r2SCAN+D3(BJ) gives substitutional bismuth on the tin site in ZrSnTe₄ (P3̄m1) (1-in-4 replacement) a N(E) within ~0.4 eV of EF of 0.367 states/eV per atom.